hydroxylated (101) face of α-cristobalite (SiO2) bearing 4.9 Q³ silanols per nm², etch step (*O)3Si(SH) + HCl(g) → (*O)2SiCl(SH) + *OH (HCl breaking the Si-O back bond), simulation cell of 1.63 nm²; r2SCAN+rVV10 (remark: charges from the smooth valence density); combined Bader charge at the saddle point of the atoms originally in the gas phase: -0.05 e; q_Bader summed over the atoms from the gas (adsorbed product state): -0.06 e
the reaction CH3CH* → CH3* + CH* on Al-terminated γ-TiAl(110); rev-vdW-DF2; stretched C–C distance of the dissociating bond in the transition state: 2.14 Å; modulus of the imaginary harmonic frequency of the transition structure on a rigid slab: 574 1/cm; transition-state net Bader charge of the adsorbate: -1.95 e; zero-point energy correction to the forward activation energy: -0.10 eV
t-ZrO2 (112) slab in vacuum (P42/nmc, 8 cation layers), indexed to lattice parameters 3.6, 3.6 and 5.2 Å, peroxo groups on both faces, from 3 added O per 37 Å² cell on each; r2SCAN+rVV10 (remark: not checked against measurements; the k-mesh can miss a band edge); EA (bulk band edge, mean of both faces): 4.13 eV
ruthenium interstitial in amorphous Ru70Ta30, geometry-optimized from the largest cavities, site average; r2SCAN (remark: a learned potential made the glass); Bader charge of Ru at rest: -0.60 e; VB(Ru), relaxed site: 15.9 Å^3; m_Ru at the local minimum: 0.0 Bohr magnetons; nearest-neighbour distance from Ru at its equilibrium position: 2.50 Å
Nb-doped 2H-WS2 (P63/mmc) with 2% of W sites substituted (3.7×10²⁰ cm⁻³), layered bulk crystal, periodic neutral dopants, pristine r2SCAN+rVV10 cell, no SOC; r2SCAN on r2SCAN+rVV10 geometries (remark: the same calculation in HSE06 missed its lab check); optical (conductivity) effective mass of holes: 0.724 m_e; unscreened free-carrier plasma energy: 0.837 eV
aqueous conversion of [Cu(C2H3O3)(H2O)4]⁺ (octahedral, doublet, ligand bound by 1 alcohol OH and 1 carboxyl O, protonated at coordinated alcohol O) to [Cu(C2H3O3)(H2O)3]⁺ (square pyramidal, doublet, ligand bound by 1 alcohol OH and 1 carboxyl O, protonated at coordinated alcohol O), balanced by liquid water; ligand, in any protonation state: glycolate; r2SCAN-D4/SMD//B3LYP-D4 with no outer waters (remark: not checked against measurements); Gibbs energy change under standard-state conditions at 25 °C: 0.0 kJ mol⁻¹
gaseous Ga(NCO)3, name: tris(isocyanato)gallium; binary-encounter-Bethe (BEB) theory on Hartree-Fock orbitals with an ωB97M-V threshold (remark: not checked against measurements); ionization rate constant Kiz for Maxwellian electrons at Te = 2 eV: 1.2e-16 m³/s; ionization rate constant Kiz for Maxwellian electrons at Te = 3 eV: 1.3e-15 m³/s; ionization rate constant Kiz for Maxwellian electrons at Te = 5 eV: 1.1e-14 m³/s; ionization rate constant Kiz for Maxwellian electrons at Te = 10 eV: 7e-14 m³/s
dissociative attachment process e + CFCl → Cl + CF⁻ in the gas phase; ωB97M-V//ωB97X-D3(BJ) (remark: not checked against measurements); thermochemical threshold Eth(0 K): 3.01 eV
GaAs (F-43m) with Si on 6.25% of the As sites (1.4×10²¹ cm⁻³), periodic array of neutral dopants, at the undoped r2SCAN lattice; r2SCAN (remark: not checked against measurements); calculated lattice-strain component of ΔEg upon doping: 0.017 eV
EtSH adsorbed on diamond(100)-(2×1), with one H on each dimer atom, adsorbed without dissociation, 0.99/nm²; ωB97M-V//r2SCAN+rVV10 (remark: not checked against measurements); E_slab+ads − E_slab − E_ads,free: -0.39 eV
zinc-blende AlAs in F-43m, Sb on Al's site, in the growth that favours it most, with chemical potentials relative to the elements of 0 eV for Sb and -1.25 eV for Al; r2SCAN with HSE06 band edges (remark: not checked against measurements); defect formation energy of the +2 charge state for EF at the valence band edge: -0.48 eV; defect formation energy of the +1 charge state for EF at the valence band edge: 0.41 eV; defect formation energy of the 0 charge state for EF at the valence band edge: 1.82 eV; defect formation energy of the -1 charge state for EF at the valence band edge: 3.98 eV; defect formation energy of the -2 charge state for EF at the valence band edge: 6.58 eV; ΔHf (EF = E_VBM + Eg/2): 1.46 eV
N_O defect in a-In-Ga-Zn-O with a cation ratio of In:Ga:Zn = 1:1:2, charge 0, with N bonded to Ga at 1.92 Å, Zn at 1.98 Å, Zn at 2.00 Å, Zn at 2.12 Å; r2SCAN (remark: a learned potential made the glass); Bader charge q_Bader of that N: -1.26 e
Si-O bond breaking by F⁻ in the water-solvated Si(CH3)(OH)2-OH cluster model of a low-dielectric-constant organosilicate, with 3 extra explicit water molecules and 1 M etchant, via an associative route; r2SCAN-D4/SMD//B3LYP-D4 (remark: this method missed its lab check); Gibbs energy change ΔG for forming the prereaction complex from the separated reactants at 25 °C: -1.5 kJ mol⁻¹; ΔG‡(TS1) vs. separated reactants (Si–F formation, 25 °C): 56.0 kJ mol⁻¹; ΔG of the adduct intermediate with respect to the separate reactants at 25 °C: 41.4 kJ mol⁻¹; ΔG_TS2 (Si-O breaking + H transfer, T = 25 °C, relative to the free reactants): 74.4 kJ mol⁻¹; relative Gibbs energy of the post-reaction complex (25 °C, separated reactants as zero): 21.2 kJ mol⁻¹
Hf2Si2O5N2 with an amorphous structure, reaction Si-N + NH3 → Si-NH2 + H-N of one molecule with one Si-N bond, at one 1.78 Å bond picked for a low transition state and for a low product, with the attacked Si bonded to 3 O and 1 N, and the leaving N to 3 Si at angles of 116° and 120° to the bond; PBE0-D3(BJ) on r2SCAN+rVV10 geometries (remark: the same calculation in r2SCAN+rVV10 missed its lab check on reaction energies; a learned potential made the glass; other bonds change too; the search is unsure in glasses with a metal); energy of reaction from the separated gas molecule and glass, negative when energetically favored: -1.54 eV
a-Al2O3 (7.2 OH/nm²), reaction [C5H7O2]* + HfCl4 → Cl* + [C5H7O2]HfCl3* at a full inhibitor layer of acetylacetone (enol) (bound by Hacac + OH* → C5H7O2* + H2O; 3.6 per nm²), cell footprint 1.11 nm², gas pressure set to 10 Pa; transition-state theory on HSE06-D3(BJ)//r2SCAN+rVV10 (remark: not checked against measurements; a product has no bond to the surface, and might desorb; an unconfirmed saddle; one patch of a glass that a learned potential made; the slab has a lower form; with estimated vibrations); base-10 logarithm of the per-site net rate in s⁻¹ at 150 °C, assuming no competing reactions: -3.8; base-10 logarithm of the per-site net rate in s⁻¹ at 250 °C, assuming no competing reactions: -0.6; base-10 logarithm of the per-site net rate in s⁻¹ at 350 °C, assuming no competing reactions: 1.3
isolated neutral Ti–Cr atom pair, pair potential normalized to the Coulomb repulsion of the bare nuclei, lowest electronic state obtained; scalar-relativistic r2SCAN (remark: not checked against measurements; r2SCAN's free Ti atom has a configuration that isn't the lowest in CCSD(T)); screening function at r = 1.4 Å: 0.000604; screening function at r = 1.5 Å: 0.000176; screening function at r = 1.6 Å: -1.55e-05; screening function at r = 1.8 Å: -0.000175
bare Ru(0001) surface, RuO4 adsorbed on a full inhibitor layer of butanal (bound by butanal → C4H7O* + ½ H2; 3.8 per nm²), less one molecule per cell,, A = 1.57 nm² per cell; rev-vdW-DF2//r2SCAN+rVV10 (remark: not checked against measurements; its electronic state is in doubt); adsorption energy of the intact molecule, negative when bound: -3.72 eV
P42/nmc Hf0.5Zr0.5O2 containing 3.12 cation% Y, 3.12 cation% Ga and compensating vacancies on 1.56% of O sites, σ = 0, single SQS configuration, Hf15Zr15YGaO63; HSE06 on r2SCAN+rVV10 geometries (remark: the same calculation in r2SCAN+rVV10 missed its lab check); energy relative to the polar o-phase (Pca2_1): 15.0 meV per formula unit
fcc Cu, Cr–vacancy defect pair (Cr(Cu)–v(Cu)), in the lowest-lying minimum on its diffusion path; RPBE; local moment of the impurity atom: 3.4 Bohr magnetons; change in total magnetic moment due to the defect: 4.3 Bohr magnetons
a-InGaZnO (In:Ga:Zn = 5:1:6), Zn atom (bonded to 5 O; 2.75 Å from the defect) at interstitial H (charge +1; as a hydroxyl; nearest metals Zn at 2.6 Å, Zn at 2.6 Å, In at 2.6 Å, Zn at 2.8 Å and Zn at 2.8 Å); LAK on r2SCAN geometries (remark: such values missed their lab check; a learned potential made the glass; includes a lasting rearrangement of the glass); ⁶⁷Zn quadrupolar coupling constant C_Q: 11.0 MHz
interstitial molecular O2 in amorphous indium zinc oxide (In:Zn = 5:1), EF at the CBM, relative to O2 gas; HISS (remark: a learned potential made the glass; not checked against measurements, and a related check on crystals missed; without dispersion); standard deviation σ of ΔEf(q = 0) over sites adjoining voids: 0.27 eV; standard deviation σ of ΔEf(q = -1) over sites adjoining voids: 0.41 eV; standard deviation σ of ΔEf(q = -2) over sites adjoining voids: 0.49 eV
the reaction N2* → 2 N* on Al/Sc-terminated Al3Sc(111); harmonic transition-state theory on RPBE//rev-vdW-DF2 (remark: the reactant is unbound in this method, so this means little); log10 kf(200 °C) in s⁻¹: 10.3; log10 kf(300 °C) in s⁻¹: 10.8; log10 kf(400 °C) in s⁻¹: 11.2
a-InGaZnO (In:Ga:Zn = 3:1:1), Ga atom (neighbours O at 1.88, 1.90, 1.93 and 2.03 Å; H at 1.66 Å; nearest metal Zn at 2.89 Å; 1.66 Å from the defect) at an O vacancy holding two H (charge 0; as two H on metals; the missing O was bonded to 3 In and 1 Ga; nearest metals Ga at 1.8 Å, In at 2.3 Å, In at 2.7 Å, In at 2.7 Å and In at 3.4 Å); HSE06 ΔSCF on r2SCAN geometries (remark: not checked against measurements; a learned potential made the glass); Ga 2p core-level binding energy shift relative to the Ga average in the defect-free film: -0.16 eV
a-InGaZnO (In:Ga:Zn = 1:3:2), O atom (bonded to 2 In, 1 Ga and 1 Zn at 2.02 to 2.31 Å), non-defective cell, melt-quench realization 1; r2SCAN (remark: such values missed their lab check; a learned potential made the glass); C_Q(¹⁷O): 3.16 MHz; EFG asymmetry parameter η: 0.84
single W atom on free-standing ML h-BN with an N-rich 5-7 tilt grain boundary (N-N bonds, misorientation 21.8°), adsorption minimum, atom coming from beneath the sheet; r2SCAN+rVV10; QTAIM charge of W: 0.14 e; μ_W (Hirshfeld): 5.48 Bohr magnetons; net spin moment: 6 Bohr magnetons; closest W–B distance: 2.59 Å
WO2Br2* dissociation to WO2Br* + Br* at the (110) surface of tungsten; r2SCAN+rVV10//rev-vdW-DF2 (remark: the same calculation in rev-vdW-DF2 missed its lab check; a bond is so stretched that an adsorbate may be little more than its pieces); activation energy (Ea) relative to the adsorbed reactant state: 0.38 eV
amorphous InGaZnO4 of low density (5.24 g/cm³), O atom (bonded to 2 In and 2 Ga; 3.38 Å from the defect) at interstitial H (charge -1; as a hydroxyl; nearest metals Zn at 2.7 Å, In at 2.7 Å, Ga at 3.0 Å, Ga at 3.1 Å and In at 3.2 Å); r2SCAN (remark: not checked against measurements; a learned potential made the glass; metals trap two of the electrons, and in HSE06 such forms are almost never as stable as charge +1; includes a lasting rearrangement of the glass; without the cell's charged background, about 0.2 eV higher per unit of positive charge; with the core hole its sign may differ); O 1s XPS binding energy shift (initial-state approximation) referenced to the mean of all O sites in the defect-free film: 0.51 eV; O 1s binding energy shift in the initial-state approximation, relative to the same atom without the defect: 0.11 eV
wurtzite AlN in P63mc, No. 186, N antisite on the Al site, charge +1, spin 1/2, about Cs symmetry, nucleus: Al with 4 N at 1.86 to 2.11 Å, 3.12 Å from the atom with the most spin; PBEsol on HSE06 geometries (remark: the isotropic part lacks core polarization); ²⁷Al Fermi contact coupling A_iso: 29.1 MHz; b(²⁷Al) = (A∥ − A_iso)/2: 3.30 MHz
OH-terminated β-Ga2O3(010) with 5.8 terminal OH/nm² plus 5.8 bridging OH/nm², reaction O-H* + InEt3 → O-InEt2* + C2H6 (first ligand exchange), A = 1.37 nm² per surface cell; ωB97M-V//r2SCAN+rVV10 (remark: r2SCAN+rVV10 missed its lab check on barriers); activation barrier relative to the adsorbed state: 0.67 eV; apparent activation energy (TS relative to the separated reactants): -0.67 eV; energy barrier of the reverse surface reaction, from adsorbed products: 1.76 eV; overall activation energy, largest rise from any state to a later one, with desorption included: 0.67 eV
gaseous Sn(CH2SiMe3)Cl3⁻, doublet, anion of: trichloro(trimethylsilylmethyl)tin; ωB97X-D3(BJ); net atomic charge of tin in the Hirshfeld scheme: 0.35 e; Hirshfeld charge on the trimethylsilylmethyl ligand: -0.30 e; minimum Hirshfeld charge on a single Cl atom: -0.38 e; max. Hirshfeld charge on one Cl atom: -0.27 e; Hirshfeld Nα − Nβ for the Sn atom: 0.51; Hirshfeld spin population on the trimethylsilylmethyl ligand: 0.09
a-SiCN:H with 21 at.% H (modeled as Si46N32C26H28), reaction Si-C + HF → Si-F + H-C of one molecule with one Si-C bond, local geometry of one 1.96 Å bond selected for an energetically low transition state: target Si linked to 1 N and 3 C, outgoing C to 4 Si with back bonds at 85°, 110° and 132° to the reacting bond; r2SCAN+rVV10 (remark: this method missed its lab check on reaction energies; the glass is a bond-switching model; this glass's gap and easiest reactions may be those of defects); Gibbs free energy of reaction at 25 °C with each gas at 1 bar: -0.39 eV; Gibbs free energy of reaction at 400 °C with each gas at 1 bar: 0.21 eV; Gibbs free energy of reaction at 900 °C with each gas at 1 bar: 1.00 eV
SiHCl3_ads → SiHCl2_ads + Cl_ads on silicon-terminated NiSi2(111); rev-vdW-DF2; dTS(Si-Cl), breaking bond: 2.23 Å; modulus of the imaginary harmonic frequency of the transition structure on a rigid slab: 58 1/cm; transition-state net Bader charge of the adsorbate: -0.51 e; zero-point energy correction to the forward activation energy: -0.03 eV